[r2SCAN-D4/SMD//B3LYP-D4] hydrolysis of the Si–C bond of SiF₃-CH₃ (a low-k organosilicate cluster model) in aqueous solution, 1 further explicit water, in pure water, associative path (remark: this method missed its lab check): Gibbs energy of the reactant complex relative to the separated reactants (25 °C) = 19.2 kJ/mol, Gibbs energy of the first transition state relative to the separated reactants (2 Si-O bonds form, 25 °C) = 66.1 kJ/mol, Gibbs energy of the intermediate relative to the separated reactants (adduct, 25 °C) = 62.9 kJ/mol, Gibbs energy of the second transition state relative to the separated reactants (Si-C breaks and H transfer, 25 °C) = 165.4 kJ/mol, Gibbs energy of the product complex relative to the separated reactants (25 °C) = -71.4 kJ/mol